Computed values

formula	symmetry	case	theory	remark	result
Al<sub>3</sub>CoO<sub>6</sub>	Pc, #7	(001) face, no spin	r²SCAN	-	surface energy 1.92 J/m²
Bi<sub>4</sub>Ti<sub>3</sub>La	Fmmm, #69	-	r2SCAN+rVV10	-	shear modulus 52 GPa; Young's modulus 126 GPa
PbPd<sub>5</sub>RhMg<sub>5</sub>	P4/nmm, #129	(001) face	r²SCAN	on (001), S nearest to Pb, H to Rh	barrier to splitting gaseous H2S in r2SCAN 0.36 eV; barrier to splitting adsorbed H2S in r2SCAN 0.52 eV; transition-state energy for splitting H2S in r2SCAN 0.36 eV
SnZnP<sub>2</sub>	Cm, #8	-	DD-RSH-CAM with spin-orbit coupling	-	theoretical excess of the least direct gap over the band gap by DD-RSH-CAM 0.00 eV
Pt<sub>2</sub>NiSc<sub>3</sub>	P-3m1, #164	(10-12) face, no spin	r²SCAN	-	work function 3.62 eV
Ti<sub>4</sub>Li<sub>2</sub>KSi<sub>8</sub>O<sub>24</sub>	P-1, #2	-	r²SCAN	the magnetic order is undecided	net magnetic moment 0.08 μB per atom
Be<sub>4</sub>ON<sub>2</sub>	R3m, #160	(11-20) face	r2SCAN+rVV10	-	surface energy 1.97 J/m²
FeCrO<sub>5</sub>P	Pnma, #62	-	r2SCAN+U	-	density 4.17 g/cm³; energy above competing phases 8 meV/atom